Crystal & System & Functional & Remark & Activation barrier [eV] \\
\hline
Ru(0001), with a quarter layer of O in hcp hollows (2×2) & reaction C3H9Si* → CH3* + C2H6Si* at a full inhibitor layer of (dimethylamino)trimethylsilane (bound by SiMe3(NMe2) → SiC3H9* + C2H6N*; 1.1 per nm²), 1.76 nm² cell & rev-vdW-DF2//r²SCAN+rVV10 & r2SCAN+rVV10 missed its lab check on layers' densities and losses & 1.04 \\